Simulation summary

Sr2La4P3O2 (I4/mmm, no. 139) by r²SCAN+rVV10 => formation enthalpy -2.04 eV per atom
CaMnSn2Br8 (P2/m, no. 10) by r²SCAN+U+rVV10 => formation enthalpy -1.25 eV per atom
AgIn2Al (R3m, no. 160) by r²SCAN => formation enthalpy 0.07 eV per atom
Ba2ErSbO6 (Fm-3m) by r²SCAN => formation enthalpy -2.98 eV per atom
K2Cr2AsSe6 (C2/m, no. 12) by r²SCAN+rVV10 => formation enthalpy -0.86 eV per atom
NaLuGeO4 (Pnma, no. 62) by r²SCAN => formation enthalpy -2.67 eV per atom
MgPaBr6 (C2/m, no. 12) by r²SCAN+rVV10 => formation enthalpy -1.65 eV per atom
Tl2Pu2Br7 (Cmmm, no. 65) by r²SCAN+U => formation enthalpy -1.62 eV per atom
Sc8AsP3Te4 (R-3m, no. 166) by r²SCAN => formation enthalpy -1.56 eV per atom
K3Na3ScBr8 (R-3m, no. 166) by r²SCAN+rVV10 => formation enthalpy -1.83 eV per atom
Nb3AsSe3 (P63/m) by r²SCAN => formation enthalpy -0.96 eV per atom
AgPd2AuO4 (P2/m, no. 10) by r²SCAN => formation enthalpy -0.41 eV per atom
Rh2PtB2 (Cc, no. 9) by r²SCAN => formation enthalpy -0.31 eV per atom
Ti3Bi (P2_1/m, no. 11) by r²SCAN => formation enthalpy -0.16 eV per atom
Y3Pt3In2Sn (Amm2, no. 38) by r²SCAN => formation enthalpy -1.15 eV per atom
Ce2O(AsO4)2 (Cmce, no. 64) by r²SCAN => formation enthalpy -2.42 eV per atom
RhOF (P2_1, no. 4) by r²SCAN => formation enthalpy -1.21 eV per atom
Y4AuC2 (Cmcm, no. 63) by r²SCAN => formation enthalpy -0.52 eV per atom
Sc3Ni2PdSn3 (P-62m, no. 189) by r²SCAN => formation enthalpy -0.69 eV per atom
Zr3Rh4In (Pmma, no. 51) by r²SCAN => formation enthalpy -0.81 eV per atom
ordered Cs0.5Rb0.5CaSb (P4mm, no. 99) by r²SCAN+rVV10 => formation enthalpy -1.01 eV per atom
TlSbO4 (Cmmm) by r²SCAN => formation enthalpy -1.19 eV per atom
C14 Laves phase EuMg2 by r²SCAN => formation enthalpy -0.13 eV per atom
CaNi3ZnAl (P2/m, no. 10) by r²SCAN => formation enthalpy -0.34 eV per atom
Pt5Cu2Al (Pbam, no. 55) by r²SCAN => formation enthalpy -0.44 eV per atom
BaSr2Zn2 (C2/c) by r²SCAN => formation enthalpy -0.12 eV per atom
C9H11BrN2O3 (P-1, no. 2) by r²SCAN+rVV10 => formation enthalpy -0.31 eV per atom
BaPoO3 (P2_1/m, no. 11) by r²SCAN => formation enthalpy -1.93 eV per atom
LaNiSi2 (R-3m, no. 166) by r²SCAN => formation enthalpy -0.80 eV per atom
LiPaCl5 (C2/c, no. 15) by r²SCAN+rVV10 => formation enthalpy -2.18 eV per atom
C14H14N8S4 (P21/c) by r²SCAN+rVV10 => formation enthalpy 0.01 eV per atom
ZnBeS2 (P3m1) by r²SCAN => formation enthalpy -1.05 eV per atom